First-principles data

Calculations on a Sn-for-Si substitution in β-Si3N4 (P63/m) (Sn shifted off its lattice site (interstitial-like, adjacent vacancy), net defect charge -2, no phonon scattering by carriers, direction-averaged) with PBEsol (partly with r2SCAN force constants) + T-matrix and Boltzmann transport (remark: the same calculation in r2SCAN missed its lab check on dopants that give free carriers; the defect's scattering is probably a little low; rough, as it's largely extrapolated to long waves; this method makes the pure crystal's conductivity far too high) yield a phononic thermal conductivity at 300 K with 1 × 10²¹ defects per cubic centimetre of 17.2 W m⁻¹ K⁻¹.